When ZnSnN2 in Pm, No. 6 is calculated with mBJ, the calculated offset of the smallest direct gap above E_g from the modified Becke–Johnson (mBJ) potential is 0.00 eV. We ran mBJ on AgPaSe3 in Cmcm and found that its calculated offset of the smallest direct gap above E_g from the modified Becke–Johnson (mBJ) potential is 0.08 eV. When rhombohedral BaBiO3 in R-3 is calculated with mBJ, the calculated offset of the smallest direct gap above E_g from the modified Becke–Johnson (mBJ) potential is 0.92 eV. When MgSnN2 in Pna21 is calculated with mBJ, the calculated offset of the smallest direct gap above E_g from the modified Becke–Johnson (mBJ) potential is 0.00 eV. When Na3Lu2Cl9 in P1 is calculated with mBJ, the calculated offset of the smallest direct gap above E_g from the modified Becke–Johnson (mBJ) potential is 0.06 eV. We ran mBJ on CsNaSn2 in P21/c, No. 14 and found that its calculated offset of the smallest direct gap above E_g from the modified Becke–Johnson (mBJ) potential is 0.04 eV. When matlockite-type SrClF is calculated with mBJ, the calculated offset of the smallest direct gap above E_g from the modified Becke–Johnson (mBJ) potential is 0.00 eV.